Calculated properties

We ran r2SCAN on RbPd2O3 (R-3m) and found that its field gradient Vzz (Rb) is -10.4 ×10²¹ V/m², its field gradient's asymmetry (Rb) is 0.00, its quadrupole coupling size (Rb) is 33.6 MHz, its highest NQR line (Rb) is 16.8 MHz, its field gradient Vzz (O) is -4.69 ×10²¹ V/m² and its field gradient's asymmetry (O) is 1. We ran r2SCAN on Pr3EuAl4O12 (C2) and found that its effective density of valence states at 300 K is 2.4e+20 per cm³, its distance to the next valence band of its spin is 0.02 eV and its distance to the valence top of the other spin is 0.09 eV. We ran r2SCAN on Rh2IrIn3 (Cmmm) and found that its mean Bader basin volume (Rh) is 17.8 Å³, its mean Bader basin volume (Ir) is 20.3 Å³ and its mean Bader basin volume (In) is 14.4 Å³. We ran r²SCAN+rVV10 shifted to the HSE06 gap on LiPuCl6 (P-31m) and found that its refractive index at 589 nm (across c) is 2.09 and its refractive index at 589 nm (along c) is 2.40. We ran r²SCAN+rVV10 on Na3BiSc2Te6 (C2/m) and found that its field gradient Vzz (Bi) is -7.58 ×10²¹ V/m², its field gradient's asymmetry (Bi) is 0.00, its quadrupole coupling size (Bi) is 77.4 MHz, its highest NQR line (Bi) is 12.9 MHz, its field gradient Vzz (Sc) is -0.105 ×10²¹ V/m² and its field gradient's asymmetry (Sc) is 0.07. When KLu3F10 (P6_3mc) is calculated with HSE06, the computed least direct gap is 9.32 eV, the computed band gap with spin-orbit coupling is 9.24 eV and the computed least direct gap with spin-orbit coupling is 9.24 eV. We ran r²SCAN+rVV10 on C13H12ClNO (P-1) and found that its quadrupole coupling size (N) is 4.16 MHz, its highest NQR line (N) is 3.42 MHz, its field gradient Vzz (Cl) is 34.7 ×10²¹ V/m², its field gradient's asymmetry (Cl) is 0.08, its quadrupole coupling size (Cl) is 68.5 MHz and its highest NQR line (Cl) is 34.3 MHz. When Sr2NiRh4Sn3 (P-4m2) is calculated with r2SCAN, the plasma frequency is 2.41 eV, the rms Fermi velocity is 2.94 ×10⁵ m/s, the resistivity times mean free path is 27.1 ×10⁻¹⁶ Ω m², the lowest plasma frequency is 1.84 eV, the highest plasma frequency is 2.66 eV and the resistivity times mean free path along best axis is 23.9 ×10⁻¹⁶ Ω m².